First-principles data

formula, space group, case, functional, theoretical Eg [eV], experimental value
TiVCSi, R3m, external pressure of 6 GPa, revTPSS, 0.0, -
rock-salt lithium fluoride, -, +0.5% axial strain in the [001] direction, HSE06@PBE, 11.0, unstrained LiF (Fm-3m): band gap = 13.6 eV (direct)